DFT results

Na migration by the vacancy mechanism in Ru2Al3 (space group I4/mmm) (on Al's site, paired with a vacancy of Al) was studied in PBEsol on r2SCAN geometries (remark: not checked against measurements; an upper bound; activation energies built on it missed their lab check), where its migration energy in the (001) plane equals 1.24 eV, its upper-bound activation energy for migration in three dimensions equals 3.51 eV and its maximum saddle-point energy of the dopant-moving jumps, with the lowest dopant–vacancy pair as zero equals 0.23 eV. Zn2SnO4 (P4122) with Mo on 12.5% of the Sn sites (1.5×10²¹ cm⁻³) (periodic array of neutral dopants, at the undoped r2SCAN lattice, no spin-orbit coupling) was studied in HSE06 on r2SCAN geometries (remark: not checked against measurements), where its centroid of the majority-spin Mo d resonance in the conduction band, measured from the valence band maximum equals 4.14 eV, its bottom of the majority-spin Mo d level in the conduction band, above the valence band edge equals 4.07 eV, its top of the molybdenum d level, majority spin, in the conduction band, above the valence band edge equals 4.17 eV, its filling of the majority-spin Mo d level in the conduction band equals 0.0 % and its Mo contribution to the Mo d level in the conduction band, majority-spin channel equals 78 %.